DFT results

Q: What does r2SCAN give for AgAsO3 (R-3)?
A: The incompressibility is 128 GPa.

Q: What does r2SCAN give for Sc6AlBi2 (P-62m)?
A: The magnetic moment per atom is 0.63 μB per atom.